{"formula": "CoPt₈", "sg": "No. 139", "case": "(100) surface plane, 4.1 Å thick layer", "xc": "PBEsol+SOC", "remark": "doubtful", "workfunction [eV]": 5.27}
{"formula": "LaRuNAs", "sg": "P4/nmm", "case": "(100) surface, 4.0 Å film", "xc": "r²SCAN+SOC", "workfunction [eV]": 3.13}